Compound, Space group, Method, Enthalpy of formation [eV atom⁻¹]
ordered Ga1.25Al1.75O4, No. 194, r²SCAN, -2.7
AgNa4PO4, No. 14, r²SCAN, -1.8
SnPbCs4Ge2, No. 82, r²SCAN, -0.3
Nb2Ta4C5, No. 12, r²SCAN, -0.7